## monoclinic niobium ditelluride (C2/m, No. 12), (010) plane strained biaxially by +1.5%
WC results
calculated band gap: 0.00 eV
experimental value: unstrained NbTe2 (C2/m): band gap 0 eV (a metal, no gap)

## Cd1 Pb3 Se4 (I4/mmm, No. 139), pressurized to 6 GPa
PET-OMAD-S (machine-learned potential) results
volume: 24.6 Å³ per atom